First-principles data

RPBE + harmonic transition-state theory on rescaled r2SCAN geometries and vibrations gives P migration by the interstitial mechanism in Al3Sc in Pm-3m (under 1 bar of P2, as if the solution stayed dilute and no compound formed) (remark: not checked against measurements) a base-10 logarithm of the permeability in atoms per meter per second at 100 °C of -19.2, a base-10 logarithm of the permeability in atoms per meter per second at 400 °C of -2.7 and a base-10 logarithm of the permeability in atoms per meter per second at 800 °C of 5.0.